LiVO2 (No. 123)
functional: WC
mean density of states in a window of roughly ±0.4 eV centred on EF: 0.509 states/eV per atom
maximum site-projected spin moment: 1.246 μB

Ge7C (No. 156), silicon substitutional on germanium (site 5 of 7), 1/28 substitution
functional: PBEsol
mean density of states in a window of roughly ±0.4 eV centred on EF: 0.140 states/eV per atom

MoSTe (No. 156)
functional: rev-vdW-DF2
mean density of states in a window of roughly ±0.4 eV centred on EF: 0.123 states/eV per atom

2H-TaS2, bismuth substitutional on sulfur, 1/16 substitution
functional: PBE+D3(BJ)
mean density of states in a window of roughly ±0.4 eV centred on EF: 0.569 states/eV per atom

Ge2SiC (No. 115), antimony substitutional on silicon, 1/8 substitution
functional: GFN1-xTB (tight binding)
mean density of states in a window of roughly ±0.4 eV centred on EF: 0.161 states/eV per atom

Cu3Ni (No. 221), manganese substitutional on copper, dopant: Mn, 16.7%
functional: WC
mean density of states in a window of roughly ±0.4 eV centred on EF: 0.384 states/eV per atom
spin polarization P close to the Fermi level: -4.40 %
net spin magnetization integrated over the cell: 4.517 μB
maximum site-projected spin moment: 3.482 μB

pyrite-type CuSe2, sulfur substitutional on selenium, dopant: S, 12.5%
functional: r2SCAN
mean density of states in a window of roughly ±0.4 eV centred on EF: 0.569 states/eV per atom

CuCo2S4 (I41/amd)
functional: r2SCAN
mean density of states in a window of roughly ±0.4 eV centred on EF: 0.430 states/eV per atom